Simulation summary

r²SCAN predicts that BaCaSnP₂ [Cmc2₁] (remark: doubtful) has an electron effective mass m* of 0.34 m_e.

PBEsol+D3(BJ) predicts that MgGaAlSe₃Te [P1] (remark: doubtful) has an electron effective mass m* of 0.20 m_e.

GGA-PBEsol gives Sn₂Pb₂GeSTe₄ [Imm2] (remark: doubtful) an electron effective mass m* of 0.20 m_e.

r²SCAN predicts that CaAlGeO₄F [C2/c] has an electron effective mass m* of 0.44 m_e.

DFT-LDA gives Pb₂CdSe₃ [P-3m1] an electron effective mass m* of 0.21 m_e.

r²SCAN+rVV10 predicts that Mn2SnS6 [C2/m] (remark: doubtful) has an electron effective mass m* of 0.56 m_e.

N12 gives K₂MnI₂Cl₄ [I4/mmm] an electron effective mass m* of 0.61 m_e.

GGA-PBEsol gives KNaTaNbO₆ [Pmmm] an electron effective mass m* of 0.39 m_e.

GGA-PBEsol predicts that Ra4Mg4SbP3H4 [P3m1] has an electron effective mass m* of 0.36 m_e.

SCAN predicts that ZnCdV2O7 [C2] has an electron effective mass m* of 1.98 m_e.

GGA-PBEsol predicts that K₂MnH₆ [Fm-3m] has an electron effective mass m* of 2.73 m_e.

r²SCAN+SOC gives GaAl4As2Sb3 [I-4m2] (remark: doubtful) an electron effective mass m* of 0.20 m_e.